calcium- and hafnium-codoped wurtzite AlN, with 12.5% and 12.5% of cation sites occupied, respectively (σ = 0, single SQS configuration, Al36Ca6Hf6N48) was studied in DFT-r2SCAN, where its static k value perpendicular to the c-axis at fixed strain equals 9.25 and its c-axis static dielectric constant, strain-clamped equals 11.62.

ZrO2:Ti (Pca2₁, Ti on 6.25% of cation sites) ((001) film, -1% biaxial strain, Zr30Ti2O64 SQS cell, homogeneous polarization switching with polar and spacer layers interchanged) was studied in r2SCAN+rVV10, where its volume per cation site (TS) equals 33.22 Å³ and its calculated bandgap (at the transition state) equals 3.55 eV.

Within DFT-HSE06, a Br dopant on an O site in baddeleyite-type HfO2 (3-fold Hf-coordinated O site, mean distance 2.08 Å, total magnetic moment 0 μB for q = +3 and 1 μB for q = +2) (remark: it has rearranged away from the named sites; one charge is never the lowest (negative U)) is found to have a (3+/2+) triple donor level above the valence band of 1.18 eV and a (3+/2+) triple donor level below the conduction band of 4.54 eV.

HfCl4 adsorbed on α-cristobalite SiO2(101) with 2.4 OSiMe3 and 2.4 OH per nm² (coverage 0.61 per nm², intact) was studied in RPA+rSE@PBEsol//r2SCAN+rVV10 (remark: not checked against measurements; distant slab atoms move, so it may depend on the cell's size; one of several forms of this termination), where its adsorption energy, negative when adsorption is favourable equals -1.03 eV.

The reaction Si-H* + GeCl4 → Si-GeCl3* + HCl on Si(100) (2×1) reconstructed surface with every dimer atom capped by one H (surface cell area 1.18 nm²) was studied in HSE06-D3(BJ)//r2SCAN+rVV10 (remark: r2SCAN+rVV10 missed its lab check on barriers; other bonds change too), where its reaction barrier from the adsorbed state equals 1.63 eV and its energy of the transition state with respect to the separated reactants equals 1.14 eV.

Within r2SCAN-D4//ωB97X-D3(BJ), cleavage of the SnI2–O bond in gas-phase SnOI2 (remark: not checked against measurements) is found to have a BDE at 0 K of 2.72 eV.

N interstitial at the asymmetric 70° (10 -6 -4 1)/(8 -6 -2 -9) grain boundary in hcp Ru (site no. 92 of 130 in order of increasing energy from a machine-learning potential, 0.99 solutes per nm²) was studied in RPBE (remark: not checked against measurements), where its segregation energy relative to the most stable bulk Ru site (negative = bound) equals -0.45 eV.

Cl migration by the interstitial mechanism in CoAl in Pm-3m was studied in PBEsol + harmonic transition-state theory on rescaled r2SCAN geometries and vibrations (remark: not checked against measurements; run without spin, though r2SCAN would give the crystal moments; the small cell strains the interstitial, raising its energy; the small cell strains the saddle, raising its energy; most of the impurity would be trapped at vacancies, so a measured diffusivity would be lower), where its log₁₀[D(100 °C)/(m² s⁻¹)] equals -11.1, its log₁₀[D(400 °C)/(m² s⁻¹)] equals -9.2, its log₁₀[D(800 °C)/(m² s⁻¹)] equals -8.4, its effective activation energy of diffusivity, −k_B d(ln D)/d(1/T), at 400 °C equals 0.30 eV and its log10 of the diffusion pre-exponential factor D_0 (m²/s) at 400 °C equals -7.0.